Simulation summary

We ran r2SCAN+rVV10 on Y in place of Zr paired with a vacancy of O at the 180° domain wall on (100) in polar orthorhombic (Pca21) ZrO2 (with the tetragonal pattern reversed and the polar layers in register, charge +1, defect at (0, 0, 0) and (0.25, -0.25, 0.25) of the non-polar parent's cell, 3-fold O site, one defect per 51 Å² of wall) (remark: the defect changes its form as the wall passes) and found that its shortest bond of Y (at its best place at the wall) is 2.15 Å, its Bader charge of Y (at its best place at the wall) is 2.24 e, its shortest bond of Y (in its preferred domain) is 2.11 Å and its Bader charge of Y (in its preferred domain) is 2.22 e.